Q: What does PBEsol give for Cd2ZnTe3 in P3m1?
A: The theoretical band gap is 0.64 eV.

Task: estimate the r²SCAN result for monoclinic ordered Ge0.75Sn0.25Se0.875Te0.125 in Pm (remark: doubtful: the gap is so narrow that the bands may be crossed or inverted).
Answer: theoretical band gap 0.14 eV

Q: What does PBE give for hexagonal CoIrMn2Ge2 in P-6m2?
A: The theoretical band gap is 0.00 eV.

Task: estimate the PBEsol result for HfNbO4 in R-3m (-1% biaxial strain in the (0001) plane).
Answer: theoretical band gap 0.00 eV

Task: estimate the HSE06 result for SiGe in P-6m2.
Answer: theoretical band gap 0.95 eV
Experimentally, Si0.5Ge0.5 (alloy, amorphous) has an optical gap of 1.45 eV (film, hydrogenated a-Si,Ge:H, about 50 at.% Ge, glow discharge, Tauc plot).

Q: What does B3LYP give for K4ZnP2 in R-3m (+4.5% biaxial strain in the (0001) plane)?
A: The theoretical band gap is 1.91 eV.

Q: What does HSEsol give for monoclinic ordered LuGa0.5Al0.5O3 in Cm?
A: The theoretical band gap is 4.96 eV.

Task: estimate the GW (G0W0@PBE) result for CsCl-type RbI in Pm-3m.
Answer: theoretical band gap 5.57 eV
As measured, RbI (rocksalt, Fm-3m) has a band gap of 6.1 eV.